Simulation summary

* amorphous HfO2 with 6.7 OH per nm², carrying the product of Ru(tmm)(CO)3 → Ru(tmm)(CO)2* + CO, H2 adsorbed, cell footprint 1.19 nm²: transition-state theory on HSE06-D3(BJ)//r2SCAN+rVV10 (remark: not checked against measurements; one patch of a glass that a learned potential made) Arrhenius activation energy of molecular desorption (250 °C) 0.07 eV, log10 of the rate constant of molecular desorption in s⁻¹ (150 °C) 12.2, log10 of the rate constant of molecular desorption in s⁻¹ (250 °C) 12.3, log10 of the rate constant of molecular desorption in s⁻¹ (350 °C) 12.4, log10 of the rate constant of molecular desorption in s⁻¹ (450 °C) 12.5
* amorphous SiO2 with 4.1 OH per 100 Å² of surface, MoO2Cl2 adsorbed on a full inhibitor layer of phenylphosphonic acid (bound by PhPO3H2 + OH* → PC6H6O3* + H2O; 3.4 per nm²), less one molecule per cell,, cell footprint 1.45 nm²: transition-state theory on ωB97M-V//r2SCAN+rVV10 (remark: not checked against measurements; one patch of a glass that a learned potential made; the slab has a lower form; with estimated vibrations) Arrhenius activation energy of molecular desorption (400 °C) 1.46 eV, log10 of the rate constant of molecular desorption in s⁻¹ (250 °C) 4.0, log10 of the rate constant of molecular desorption in s⁻¹ (400 °C) 7.1, log10 of the rate constant of molecular desorption in s⁻¹ (550 °C) 9.1
* amorphous Al2O3 with 7.2 OH per nm², carrying the product of O-H* + MoO2Br2 → O-MoO2Br* + HBr, H2 adsorbed, 1.11 nm² cell: transition-state theory on HSE06-D3(BJ)//r2SCAN+rVV10 (remark: not checked against measurements; one patch of a glass that a learned potential made; the slab has a lower form) Arrhenius activation energy of molecular desorption (250 °C) 0.04 eV, log10 of the rate constant of molecular desorption in s⁻¹ (150 °C) 12.7, log10 of the rate constant of molecular desorption in s⁻¹ (250 °C) 12.8, log10 of the rate constant of molecular desorption in s⁻¹ (350 °C) 12.8, log10 of the rate constant of molecular desorption in s⁻¹ (450 °C) 12.9
* clean TiN(100), Mo(CO)6 adsorbed on a full inhibitor layer of thiophene (bound by thiophene → C4H3S* + ½ H2; 3.9 per nm²), less one molecule per cell,, cell footprint 1.78 nm²: transition-state theory on r2SCAN+rVV10 (remark: not checked against measurements; with estimated vibrations) Arrhenius activation energy of molecular desorption (250 °C) 1.11 eV, log10 of the prefactor of molecular desorption in s⁻¹ (250 °C) 18.9, log10 of the rate constant of molecular desorption in s⁻¹ (150 °C) 5.7, log10 of the rate constant of molecular desorption in s⁻¹ (250 °C) 8.2, log10 of the rate constant of molecular desorption in s⁻¹ (350 °C) 9.9
* amorphous Si3N4, surface groups: 4.3 NH2/nm² + 4.3 NH/nm², bis(ethylcyclopentadienyl)ruthenium adsorbed on a full inhibitor layer of pinacolborane (bound by HBpin + H* → BC6H12O2* + H2; 1.7 per nm²), less one molecule per cell,, cell footprint 1.16 nm²: transition-state theory on ωB97M-V//r2SCAN+rVV10 (remark: not checked against measurements; one patch of a glass that a learned potential made; the slab has a lower form; with estimated vibrations) Arrhenius activation energy of molecular desorption (250 °C) 1.18 eV, log10 of the rate constant of molecular desorption in s⁻¹ (150 °C) 4.1, log10 of the rate constant of molecular desorption in s⁻¹ (250 °C) 6.9, log10 of the rate constant of molecular desorption in s⁻¹ (350 °C) 8.7
* clean W(110) surface, H2 adsorbed on a full inhibitor layer of butyl(dimethylamino)dimethylsilane (bound by SiMe2(nBu)(NMe2) → SiC8H20N* + ½ H2; 2.0 per nm²), cell footprint 1.48 nm²: transition-state theory on rev-vdW-DF2//r2SCAN+rVV10 (remark: r2SCAN+rVV10 missed its lab check on layers' densities and losses) Arrhenius activation energy of molecular desorption (250 °C) 0.01 eV, log10 of the rate constant of molecular desorption in s⁻¹ (150 °C) 11.0, log10 of the rate constant of molecular desorption in s⁻¹ (250 °C) 11.1, log10 of the rate constant of molecular desorption in s⁻¹ (350 °C) 11.1, log10 of the rate constant of molecular desorption in s⁻¹ (450 °C) 11.0
* clean Ru(0001) surface, tetrakis(dimethylamido)hafnium adsorbed on a full inhibitor layer of 1-hexene (bound by BuCHCH2 → C6H11* + ½ H2; 4.4 per nm²), less one molecule per cell,, cell footprint 1.57 nm²: transition-state theory on rev-vdW-DF2//r2SCAN+rVV10 (remark: not checked against measurements; with estimated vibrations) Arrhenius activation energy of molecular desorption (250 °C) 0.75 eV, log10 of the rate constant of molecular desorption in s⁻¹ (150 °C) 10.1, log10 of the rate constant of molecular desorption in s⁻¹ (250 °C) 11.9, log10 of the rate constant of molecular desorption in s⁻¹ (350 °C) 13.0
* clean Cu(111) surface, RuO4 adsorbed on a full inhibitor layer of 1-octanethiol (bound by OctSH → C8H17S* + ½ H2; 6.1 per nm²), less one molecule per cell,, cell footprint 1.48 nm²: transition-state theory on rev-vdW-DF2//r2SCAN+rVV10 (remark: not checked against measurements; with estimated vibrations) Arrhenius activation energy of molecular desorption (250 °C) 2.40 eV, log10 of the rate constant of molecular desorption in s⁻¹ (150 °C) -11.6, log10 of the rate constant of molecular desorption in s⁻¹ (250 °C) -6.1, log10 of the rate constant of molecular desorption in s⁻¹ (350 °C) -2.4
* Si(100)-(2×1), with one H on each dimer atom, carrying the product of Mo(C6H6)2 → Mo(C6H6)* + C6H6, H2 adsorbed, 1.18 nm² cell: transition-state theory on optB88-vdW//r2SCAN+rVV10 (remark: not checked against measurements; a bond of the adsorbed molecule is much longer than in the gas; the precursor's own reaction is doubtful) Arrhenius activation energy of molecular desorption (250 °C) 0.57 eV, log10 of the rate constant of molecular desorption in s⁻¹ (150 °C) 8.7, log10 of the rate constant of molecular desorption in s⁻¹ (250 °C) 10.0, log10 of the rate constant of molecular desorption in s⁻¹ (350 °C) 10.9, log10 of the rate constant of molecular desorption in s⁻¹ (450 °C) 11.6
* Si0.5Ge0.5(100)-2×1 surface with one hydrogen atom bonded to each end of every dimer, tetrakis(ethylmethylamido)hafnium adsorbed, cell footprint 1.22 nm²: transition-state theory on rev-vdW-DF2//r2SCAN+rVV10 (remark: not checked against measurements; crowded by its periodic images; one random arrangement of the alloy) Arrhenius activation energy of molecular desorption (250 °C) 0.69 eV, log10 of the rate constant of molecular desorption in s⁻¹ (150 °C) 11.2, log10 of the rate constant of molecular desorption in s⁻¹ (250 °C) 12.8
* amorphous WO3 with 4.1 OH per nm² (a model of tungsten's native oxide), H2 adsorbed on a full inhibitor layer of ethanol (bound by EtOH + OH* → C2H5O* + H2O; 3.4 per nm²), 1.46 nm² cell: transition-state theory on ωB97M-V//r2SCAN+rVV10 (remark: r2SCAN+rVV10 missed its lab check on layers' densities and losses; one patch of a glass that a learned potential made) Arrhenius activation energy of molecular desorption (250 °C) 0.03 eV, log10 of the rate constant of molecular desorption in s⁻¹ (150 °C) 12.4, log10 of the rate constant of molecular desorption in s⁻¹ (250 °C) 12.4, log10 of the rate constant of molecular desorption in s⁻¹ (350 °C) 12.5, log10 of the rate constant of molecular desorption in s⁻¹ (450 °C) 12.5
* amorphous MoO3, OH coverage 4.1 nm⁻² (native MoOx model), tetrakis(dimethylamido)hafnium adsorbed on a full inhibitor layer of butylphosphonic acid (bound by BuPO3H2 + OH* → PC4H10O3* + H2O; 3.4 per nm²), cell footprint 1.46 nm²: transition-state theory on rev-vdW-DF2//r2SCAN+rVV10 (remark: not checked against measurements; its electronic state is in doubt; one patch of a glass that a learned potential made; with estimated vibrations) Arrhenius activation energy of molecular desorption (250 °C) 0.85 eV, log10 of the rate constant of molecular desorption in s⁻¹ (150 °C) 10.2, log10 of the rate constant of molecular desorption in s⁻¹ (250 °C) 12.2